HSE06 run on gamma'-MoC in P6₃/mmc, pressurized to 12 GPa (remark: without LO-TO splitting) finished: highest Γ-point phonon frequency = 760 cm^-1
rev-vdW-DF2 run on YTeI in Pmmn finished: ΔE_f = -1.69 eV atom⁻¹